Computed values

| crystal | space group | case | functional | remark | result |
|---|---|---|---|---|---|
| 2H-aluminum nitride | - | zinc-on-aluminum substitution | DD-RSH-CAM | a lower state may be missing; this method missed its lab check on levels | zero-phonon line for electron capture in charge state 0 4.89 eV; Franck-Condon shift d$_{FC}$ for capture of an electron by a center of charge 0 0.87 eV; mean phonon energy ħω for electron capture at q = 0 70 meV; lower bound on the Huang–Rhys factor S for electron capture in charge state 0 12.5; classical barrier height E$_b$ for radiationless electron capture at defect charge 0 4.62 eV; PL peak position for radiative electron capture by the 0 charge state 4.02 eV |
| epsilon-Cu$_3$Sn | Pmmn, No. 59 | crystal structure from r2SCAN, cell edges a, c, b in order of increasing length | r2SCAN | - | specific Sharvin conductance, (001) plane 0.734 ×10¹⁵ S/m²; specific Sharvin conductance, (100) plane 0.744 ×10¹⁵ S/m²; specific Sharvin conductance, (010) plane 0.800 ×10¹⁵ S/m²; specific Sharvin conductance, (110) plane 0.795 ×10¹⁵ S/m²; specific Sharvin conductance, (101) plane 0.783 ×10¹⁵ S/m²; specific Sharvin conductance, (011) plane 0.757 ×10¹⁵ S/m² |